DFT results

DFT (PBEsol) gives B19 PtTi (Pmma, no. 51) a D(E) averaged from about 0.2 eV below to about 0.2 eV above EF of 1.020 states/eV per atom and a Fermi-surface average of vF of 3.308 10⁵ m/s.
DFT (PBE) gives Sr3ZrRuO7 (strontium zirconium ruthenium oxide) (I4mm, no. 107) a theoretical band gap of 0.00 eV.
PET-OMat-S (machine-learned potential) gives AlKSTe (Pmm2, no. 25) (under an applied pressure of 1.5 GPa) an atomic volume of 31.4 Å^3/atom.
PBE0@PBE gives chalcopyrite-type NaPN2 a theoretical minimum direct band gap of 7.048 eV.
r2SCAN meta-GGA predicts that LaNiSnH2 (P63/mmc) (-3% uniaxial strain along [0001]) has an atomic volume of 14.6 Å^3/atom.
MACE-MPA-0 (machine-learned potential) gives In3Au5Se4 (indium gold selenide) (C2/m, no. 12) a bulk modulus B of 25 GPa.
DFT (PBE) gives Ag5CuBi2 (Pmm2) a D(E) averaged from about 0.2 eV below to about 0.2 eV above EF of 0.359 states/eV per atom.
rev-vdW-DF2 gives TaSnPtS6 (tantalum tin platinum sulfide) (P3m1, no. 156) ([1-100] axis strained uniaxially by -1%) a D(E) averaged from about 0.2 eV below to about 0.2 eV above EF of 0.231 states/eV per atom, an E_strain of 0.879 meV atom⁻¹ and a uniaxial stress (tension positive) of -1.343 GPa.
PET-OMat-S (machine-learned potential) gives silver subfluoride (Ag2F) (P-3m1, no. 164) a bulk modulus B of 80 GPa.
DFT (PBEsol) gives Au2BiS3 (P21/c) a ΔEf of -0.16 eV atom⁻¹.
PET-MAD-S 1.6 (machine-learned potential) predicts that PdPtSbNa (P3m1, no. 156) has a ΔEf of -0.21 eV atom⁻¹.
DFT (PBE) gives Zr2FeIr5B2 (zirconium iron iridium boride) (P4/mbm, no. 127) an atomic volume of 13.8 Å^3/atom.